{"formula": "gas-phase DEA channel ZnH(NH2) + e⁻ → ZnH⁻ + NH2", "xc": "ωB97M-V//ωB97X-D3(BJ)", "remark": "not checked against measurements", "thermochemical threshold energy at 0 K [eV]": 2.80}
{"formula": "dissociative electron attachment to gas-phase RuFCl2 yielding F⁻ and RuCl2", "xc": "r2SCAN-D4//ωB97X-D3(BJ)", "remark": "not checked against measurements", "thermochemical threshold energy at 0 K [eV]": 0.41}
{"formula": "gas-phase dissociative electron attachment e⁻ + EtCp → C7H8⁻ (SMILES CCC1=CC=C[C]1) + H", "case": "parent molecule: ethylcyclopentadienyl radical", "xc": "CCSD(T)//ωB97X-D3(BJ)", "remark": "not checked against measurements", "thermochemical threshold energy at 0 K [eV]": 3.15}
{"formula": "SnCl3⁺ + NCO + 2e⁻ channel in electron ionization of gas-phase SnCl3(NCO)", "xc": "ωB97M-V//ωB97X-D3(BJ)", "remark": "not checked against measurements", "thermochemical threshold energy at 0 K [eV]": 12.14}
{"formula": "the gas-phase dissociative ionization e⁻ + SbMe3 → SbMe2 + CH3⁺ + 2 e⁻", "xc": "ωB97M-V//ωB97X-D3(BJ)", "remark": "not checked against measurements", "thermochemical threshold energy at 0 K [eV]": 12.24}
{"formula": "GaO⁺ formation from gas-phase GaOF (e⁻ + GaOF → GaO⁺ + F + 2e⁻)", "xc": "ωB97M-V//ωB97X-D3(BJ)", "remark": "not checked against measurements; unsure, as CCSD(T) disagrees", "thermochemical threshold energy at 0 K [eV]": 14.38}
{"formula": "the gas-phase ion-pair formation e⁻ + NiF2 → NiF⁺ + F⁻ + e⁻", "xc": "PBE0-D3(BJ)//ωB97X-D3(BJ)", "remark": "not checked against measurements", "thermochemical threshold energy at 0 K [eV]": 10.97}
{"formula": "gas-phase ion-pair formation e⁻ + TiCl3(OSiMe3) → TiCl2(OSiMe3)⁺ (rearranged) + Cl⁻ + e⁻", "xc": "r2SCAN-D4//ωB97X-D3(BJ)", "remark": "not checked against measurements", "thermochemical threshold energy at 0 K [eV]": 7.97}
{"formula": "Br⁻ + RuOBr⁺ ion-pair channel of gas-phase RuOBr2 under electron impact", "xc": "PBE0-D3(BJ)//ωB97X-D3(BJ)", "remark": "not checked against measurements; a ground state's spin is unsure", "thermochemical threshold energy at 0 K [eV]": 8.84}
{"formula": "CH3⁻ formation by electron attachment to gas-phase OCH3 with loss of a neutral oxygen atom", "case": "parent molecule: methoxy radical", "xc": "ωB97M-V//ωB97X-D3(BJ)", "remark": "not checked against measurements", "thermochemical threshold energy at 0 K [eV]": 3.88}
{"formula": "gas-phase ion-pair formation e⁻ + InCl2(NHtBu) → InCl(NHtBu)⁺ + Cl⁻ + e⁻", "xc": "r2SCAN-D4//ωB97X-D3(BJ)", "remark": "not checked against measurements", "thermochemical threshold energy at 0 K [eV]": 7.20}
{"formula": "gas-phase dissociative ionization e⁻ + AlMe2(NH3) → AlMe(NH3)⁺ + CH3 + 2 e⁻", "xc": "ωB97M-V//ωB97X-D3(BJ)", "remark": "not checked against measurements", "thermochemical threshold energy at 0 K [eV]": 8.49}